Computed values

[DFT-PBEsol] Y-Au-Hg compound YAu4Hg2 (space group I4/mmm): density of states within about 0.2 eV of the Fermi energy = 0.409 states/eV per atom
[hybrid DFT (HSE06)] Zr2Hf3C4N (space group R3m), on the lattice of Hf3V2C4N: density of states within about 0.2 eV of the Fermi energy = 0.121 states/eV per atom
[DFT (r2SCAN)] Ni-Rh-Cu compound Ni4Rh5Cu (space group P4/mmm) (remark: doubtful: a missing or small moment may come from starting with too little spin, or none): density of states within about 0.2 eV of the Fermi energy = 1.408 states/eV per atom
[PBEsol+SOC] Tb-Fe-Au compound TbFe4Au (space group F-43m): density of states within about 0.2 eV of the Fermi energy = 1.869 states/eV per atom, largest local magnetic moment (spin contribution) = 5.736 Bohr magnetons, maximum absolute local orbital moment = 1.367 Bohr magnetons
[DFT (LDA)] Ir-Ni compound IrNi8 (space group I4/mmm): density of states within about 0.2 eV of the Fermi energy = 1.675 states/eV per atom, spin polarization ratio near the Fermi energy = -51.34 %, largest local magnetic moment (spin contribution) = 0.635 Bohr magnetons
[DFT-PBEsol] Ca-Mg-Ni-Ga compound CaMgNiGa2 (space group P4/mmm), at 6 GPa: density of states within about 0.2 eV of the Fermi energy = 0.476 states/eV per atom
[vdW-DF-cx] Ge3PbC6 (space group R3m): density of states within about 0.2 eV of the Fermi energy = 0.113 states/eV per atom
[DFT-PBEsol] Mo-Ni compound Mo2Ni (space group I4/mcm), -0.8% biaxial strain in the (001) plane: density of states within about 0.2 eV of the Fermi energy = 1.042 states/eV per atom, energy difference ΔE with respect to the unstrained lattice = 2.470 meV atom⁻¹, average in-plane stress (tensile positive) = -3.470 GPa
[r2SCAN-L] Cr-Co compound CrCo2 (space group Cmcm): density of states within about 0.2 eV of the Fermi energy = 1.145 states/eV per atom
[PBEsol+SOC] NpCuPO (space group P4/nmm): density of states within about 0.2 eV of the Fermi energy = 1.274 states/eV per atom, largest local magnetic moment (spin contribution) = 2.784 Bohr magnetons, maximum absolute local orbital moment = 2.316 Bohr magnetons
[optPBE-vdW] Zr2Rh2GaAl (space group P-6m2): density of states within about 0.2 eV of the Fermi energy = 0.658 states/eV per atom
[DFT (LDA)] V-Rh compound VRh (space group Cmmm): density of states within about 0.2 eV of the Fermi energy = 0.802 states/eV per atom, average Fermi velocity = 2.661 10⁵ m/s
[DFT (LDA)] Ti-Cu-Al compound TiCu2Al (space group P4/mmm): density of states within about 0.2 eV of the Fermi energy = 0.827 states/eV per atom, average Fermi velocity = 3.833 10⁵ m/s, largest local magnetic moment (spin contribution) = 0.000 Bohr magnetons
[DFT (LDA)] Nb-Ni compound NbNi5 (space group C2/m): density of states within about 0.2 eV of the Fermi energy = 0.815 states/eV per atom
[DFT (r2SCAN)] Ru7Ir3 (space group P-6m2): density of states within about 0.2 eV of the Fermi energy = 0.756 states/eV per atom
[hybrid DFT (HSE06)] Pd-In-Sn compound Pd4In3Sn2 (space group C2/m): density of states within about 0.2 eV of the Fermi energy = 0.287 states/eV per atom
[DFT-PBEsol] K2WF6 (space group P-62m): density of states within about 0.2 eV of the Fermi energy = 1.019 states/eV per atom
[DFT (LDA)] MnP-type MoAs, +1% biaxial strain in the (001) plane: density of states within about 0.2 eV of the Fermi energy = 0.609 states/eV per atom
[DFT-PBEsol] barium titanium niobium oxide (Ba2TiNbO6) (space group P4/mmm): density of states within about 0.2 eV of the Fermi energy = 0.205 states/eV per atom
[AM05] ZrNiSi3 (space group P2/m): density of states within about 0.2 eV of the Fermi energy = 0.198 states/eV per atom
[revTPSS] Hf2PtNiSi4 (space group Pm), -1.5% biaxial strain in the (001) plane: density of states within about 0.2 eV of the Fermi energy = 0.268 states/eV per atom
[DFT-PBEsol] barium cobalt oxide (BaCo3O4) (space group Cmmm): density of states within about 0.2 eV of the Fermi energy = 0.954 states/eV per atom, spin polarization ratio near the Fermi energy = -79.24 %, largest local magnetic moment (spin contribution) = 1.395 Bohr magnetons
[hybrid DFT (HSE06)] titanium telluride (Ti3Te) (space group Pm-3n), +2% uniaxial strain along [001], other dimensions held: density of states within about 0.2 eV of the Fermi energy = 1.135 states/eV per atom, energy difference ΔE with respect to the unstrained lattice = 2.369 meV atom⁻¹, σ (uniaxial, tension positive) = 2.293 GPa
[SCAN] iron magnesium germanide (FeMg6Ge2) (space group P-62m) (remark: doubtful: the run may have ended in a false, metastable or unconverged electronic or spin state): density of states within about 0.2 eV of the Fermi energy = 0.425 states/eV per atom, spin polarization ratio near the Fermi energy = -19.31 %, largest local magnetic moment (spin contribution) = 2.608 Bohr magnetons
[revTPSS] Au2In2Sb (space group P3m1): density of states within about 0.2 eV of the Fermi energy = 0.402 states/eV per atom
[DFT (r2SCAN)] Ir-Ni-Cu compound Ir3Ni2Cu (space group P4mm): density of states within about 0.2 eV of the Fermi energy = 1.331 states/eV per atom
[vdW-DF3-opt2] Sr-Au-In compound Sr2Au6In (space group Fm-3m) (remark: doubtful): density of states within about 0.2 eV of the Fermi energy = 0.251 states/eV per atom
[DFT (r2SCAN)] tantalum cobalt boride (Ta2Co6B) (space group Fm-3m), no spin: density of states within about 0.2 eV of the Fermi energy = 0.761 states/eV per atom
[DFT (LDA)] Ba-Rh-Au compound Ba2RhAu (space group R3m): density of states within about 0.2 eV of the Fermi energy = 0.855 states/eV per atom
[DFT (r2SCAN)] Y-Pt-Zn compound Y2PtZn (space group P4/mmm), on the lattice of Y2NiZn: density of states within about 0.2 eV of the Fermi energy = 0.526 states/eV per atom, average Fermi velocity = 4.938 10⁵ m/s, modulus of rigidity (Hill average) = 45.15 GPa, VRH-averaged elastic modulus E = 118.3 GPa, elastic constant C11 = 163.7 GPa, elastic constant C12 = 84.08 GPa
[PBEsol+SOC] Nb3Co2PtSi3 (space group P3m1): density of states within about 0.2 eV of the Fermi energy = 0.600 states/eV per atom, largest local magnetic moment (spin contribution) = 0.435 Bohr magnetons, maximum absolute local orbital moment = 0.014 Bohr magnetons
[hybrid DFT (HSE06)] HgAsP (space group C2), -1.2% uniaxial strain along [010]: density of states within about 0.2 eV of the Fermi energy = 0.230 states/eV per atom